Compound & System & Functional & Remark & Result \\
\hline
the reaction H2O2* → 2 OH* on Rh(111) precovered with 6.0 Cl per nm² & 1.01 nm² cell & rev-vdW-DF2 & this method missed its lab check on clean surfaces' barriers; an adsorbed state may be short-lived; the saddle has no imaginary mode on a rigid slab; the saddle is mainly another motion than the bond's breaking & reaction barrier measured from the adsorbed reactant 0.09 eV \\
dissociation of adsorbed (CH3)2NNH2 into adsorbed CH3N(CH2)NH2 and H on C2H5-precovered Ru(0001) (4.9 C2H5 per nm²) & slab area 1.02 × 10⁻¹⁴ cm² per cell & RPBE//rev-vdW-DF2 & the layer has a lower arrangement that the search missed; the search may have missed a lower arrangement of the layer; the reactant is unbound in this method, so this means little & reaction barrier measured from the adsorbed reactant 1.07 eV \\
reaction Ir(cod)(Cp)* → Ir(cyclo[CCH2CH2CHCHCH2CH2CH])(Cp)* + H* on Ir(211) precovered with 7.7 NH per nm² & 1.82 nm² cell, cod: 1,5-cyclooctadiene & r2SCAN+rVV10//rev-vdW-DF2 & the same calculation in rev-vdW-DF2 missed its lab check on clean surfaces' barriers; an adsorbate's ring lies on the surface, and has nearly left its metal & reaction barrier measured from the adsorbed reactant 1.29 eV \\
the reaction SiF2I2* → SiFI2* + F* on Si/Ti-terminated Ti5Si3(0001) & - & rev-vdW-DF2 & this method missed its lab check; the program warned about an electronic state; an adsorbate has partly split; the barrier may be too low, as DFT didn't follow the whole path; it probably has a faster way to split & reaction barrier measured from the adsorbed reactant 0.25 eV \\
reaction Ru(Cp)* → Ru* + (Cp)* on Al-terminated RuAl(100) precovered with 7.4 Al per nm² & in-plane cell area 1.07 nm² & rev-vdW-DF2 & this method missed its lab check on clean surfaces' barriers; DFT didn't follow the whole path & reaction barrier measured from the adsorbed reactant 2.07 eV; reverse activation energy relative to the separately adsorbed products 0.38 eV \\
the reaction Ta(NH3)I* → Ta(NH2)(HI)* on N-terminated ε-TaN(10-11) & - & rev-vdW-DF2 & this method missed its lab check; the path's real top is probably higher; only an estimate, as no saddle converged & reaction barrier measured from the adsorbed reactant 1.70 eV \\
N$_2$H$_4$* dissociation to NH$_2$NH* + H* on CH$_2$CHCH$_2$/Mo(321) with 2.7 CH$_2$CHCH$_2$ species/nm² & in-plane cell area 1.11 nm² & optB88-vdW//rev-vdW-DF2 & the same calculation in rev-vdW-DF2 missed its lab check on clean surfaces' barriers; the layer rearranges into a higher form than its reference, and a lower one may exist & reaction barrier measured from the adsorbed reactant 0.40 eV \\
the reaction Al(Me-amd)I* → AlI* + Me-amd* on Al/Cu-terminated η2-CuAl(001) (axes b < c < a) & Me-amd: N,N'-dimethylacetamidinate & r2SCAN+rVV10//rev-vdW-DF2 & the same calculation in rev-vdW-DF2 missed its lab check; the saddle has no imaginary mode on a rigid slab & reaction barrier measured from the adsorbed reactant 1.09 eV \\
the reaction SiI3CH3* → SiI2CH3* + I* on Si/Ti-terminated C54-TiSi2(131) (axes a < b < c) & - & RPBE//rev-vdW-DF2 & an adsorbate has partly split; it probably has a faster way to split; further bonds break past the saddle & reaction barrier measured from the adsorbed reactant 0.01 eV \\
Si$_2$Cl$_6$(ad) → 2 SiCl$_3$(ad) on Si-terminated NbSi$_2$(10$\bar{1}$2), precovered with 5.2 Br per nm² & in-plane cell area 1.53 nm² & r2SCAN+rVV10//rev-vdW-DF2 & the same calculation in rev-vdW-DF2 missed its lab check on clean surfaces' barriers; the surface itself rearranges; the barrier may be too low, as DFT didn't follow the whole path & reaction barrier measured from the adsorbed reactant 1.60 eV \\
CF$_2$CCHCCF* → CCCHCCF$_2$* + F* on Al/Cu-terminated θ-CuAl$_2$(101) & - & optB88-vdW//rev-vdW-DF2 & the same calculation in rev-vdW-DF2 missed its lab check; the surface itself rearranges & reaction barrier measured from the adsorbed reactant 0.70 eV; E$_{TS}$ relative to the gas-phase reactant -3.26 eV \\
reaction Mo(CH3NCH2)(N(CH3)2)* → Mo(N(CH3)2)* + CH3NCH2* on Si-terminated Mo3Si(110) precovered with 14.8 Si per nm² & in-plane cell area 1.35 nm² & RPBE//rev-vdW-DF2 & the surface itself rearranges; the layer has a lower arrangement that the search missed; the saddle has no imaginary mode on a rigid slab & reaction barrier measured from the adsorbed reactant 0.41 eV; reverse activation energy relative to the separately adsorbed products 1.36 eV \\
SiH$_2$I$_2$* scission to SiH$_2$I* + I* on Si-terminated CoSi$_2$ (111) precovered by 6.3 I nm⁻² & in-plane cell area 1.12 nm² & optB88-vdW//rev-vdW-DF2 & the same calculation in rev-vdW-DF2 missed its lab check on clean surfaces' barriers; the layer has a lower arrangement that the search missed; a lower path may have been missed & reaction barrier measured from the adsorbed reactant 1.26 eV; E$_{TS}$ relative to the gas-phase reactant 0.64 eV \\
conversion of Ni(CH$_3$C(O)CHC(CH$_2$)O) to Ni plus CH$_3$C(O)CHC(CH$_2$)O (all adsorbed) on a NiAl(100) slab terminated by Al atoms & - & optB88-vdW//rev-vdW-DF2 & the same calculation in rev-vdW-DF2 missed its lab check & reaction barrier measured from the adsorbed reactant 0.85 eV \\
the reaction [CH3][N]1[SiH2]2[N]([CH3])[C]12[CH3]* → cyclo[C(CH3)(NCH3)N(CH3)SiH2]* on Ni/Si-terminated NiSi(010) (axes b < a < c) & - & optB88-vdW//rev-vdW-DF2 & the same calculation in rev-vdW-DF2 missed its lab check; a bond is so stretched that an adsorbate may be little more than its pieces; further bonds break past the saddle; the top lies below the separated reactants or products & reaction barrier measured from the adsorbed reactant 0.25 eV \\
surface reaction SiCl$_4$* → SiCl$_3$* + Cl* on CoSi (100), Co/Si-terminated, carrying 6.8 Cl per nm² beforehand & in-plane cell area 1.17 nm² & RPBE//rev-vdW-DF2 & the surface itself rearranges; the layer rearranges into a higher form than its reference, and a lower one may exist; DFT didn't follow the whole path; the reactant is unbound in this method, so this means little & reaction barrier measured from the adsorbed reactant 3.28 eV \\